Simulation summary

crystal & symmetry & functional & result \\
\hline
La4SbTe2S & P2/m & r²SCAN+rVV10 & Sb-site V$_{zz}$ 0.88 ×10²¹ V/m²; electric field gradient asymmetry η at the antimony nucleus 0.66; magnitude of the Sb quadrupole coupling constant 11.6 MHz; highest-frequency Sb NQR line 3.25 MHz; S-site V$_{zz}$ -0.60 ×10²¹ V/m²; electric field gradient asymmetry η at the sulfur nucleus 0.15 \\
Cu$_{3}$AsSe$_{3}$S & Cm, #8 & r²SCAN & formation energy from the elements -0.21 eV atom⁻¹ \\
Fe2NiCu & Pmmm & r²SCAN & elastic stiffness constant C$_{44}$ 110 GPa; elastic stiffness constant C$_{55}$ 25.7 GPa; elastic stiffness constant C$_{66}$ 115 GPa \\
Rh$_{2}$AuZn$_{3}$ & P4/mmm, #123 & r²SCAN & formation energy from the elements -0.41 eV atom⁻¹ \\
NiAuSn4 & P21/c & r²SCAN & average volume per atom 23.2 Å³/atom \\
YZrCu$_{4}$ & P4/mmm, #123 & r²SCAN & density of states at the Fermi energy 0.32 per eV per atom \\
CaNbNi10 & Pmmm & r²SCAN & formation energy from the elements -0.04 eV atom⁻¹ \\
Sc$_{2}$Pd$_{8}$Si & Immm, #71 & r²SCAN & Drude plasma frequency 3.78 eV; rms band velocity at the Fermi level 5.62 ×10⁵ m/s; figure of merit ρ$_{0λ}$ 20.3 ×10⁻¹⁶ Ω m²; smallest intraband plasma frequency 3.28 eV; highest plasma frequency ω$_{p}$ in any direction 4.38 eV; ρλ along the most favorable axis 15.2 ×10⁻¹⁶ Ω m² \\